First-principles data

Y4HfZrN6 [C2/m] by DFT-PBEsol -> cell volume per atom 13.2 Å3/atom
Mg2ScNi3 [No. 123] by DFT-PBEsol -> theoretical energy gap 0.00 eV
Pb3SeTe2 [No. 71], +2% biaxial strain in the (001) plane, other dimensions held by DFT-HSE06 -> theoretical lowest direct band-gap energy E_dir 1.066 eV, strain energy per atom 8.185 meV/atom, average in-plane stress (tensile positive) 1.905 GPa
In4GaN2Sb3 [No. 160] by r²SCAN+D3(BJ)-ATM (remark: doubtful) -> density of states N(E) averaged over approximately EF ± 0.2 eV 0.172 states/eV per atom
KZrO3 [No. 12] by HSEsol+SOC (remark: doubtful) -> hole eff. mass (directional harmonic avg.) 2.573 m_e
hexagonal perovskite barium nickel trioxide, +1.5% biaxial strain in the (10-10) plane, other dimensions held by vdW-DF-C09 -> strain energy per atom 4.859 meV/atom, average in-plane stress (tensile positive) 3.862 GPa
Y3Zn2In [No. 123] by GAM (remark: without LO-TO splitting) -> highest-frequency Γ mode without LO–TO splitting 169 cm⁻¹
In4PAs2Sb [No. 25] by GFN1-xTB (tight binding) (remark: without LO-TO splitting) -> highest-frequency Γ mode without LO–TO splitting 326 cm⁻¹
Ag2CuAl6 [No. 164] by PET-OMAD-S (machine-learned potential) (remark: without LO-TO splitting) -> highest-frequency Γ mode without LO–TO splitting 282 cm⁻¹
Ca2SnBi [No. 123] by DFT-HSE06 -> theoretical energy gap 0.00 eV
Nb6IrAl [No. 200] by DFT-r2SCAN -> density of states N(E) averaged over approximately EF ± 0.2 eV 0.822 states/eV per atom
CsAuSe2O8 [No. 2] by DFT-PBEsol -> formation enthalpy -0.77 eV/atom